Computed values

SiH2(NHtBu)2 adsorbed on bare bixbyite Y2O3(111) (coverage 0.52 per nm², intact) was studied in r2SCAN+rVV10, where its shortest bond from adsorbate N to surface Y equals 2.49 Å, its shortest bond from adsorbate Si to surface O equals 1.68 Å, its largest change in Si-N bond length on adsorption equals 0.223 Å, its largest change in Si-H bond length on adsorption equals 0.062 Å and its largest change in C-N bond length on adsorption equals 0.016 Å.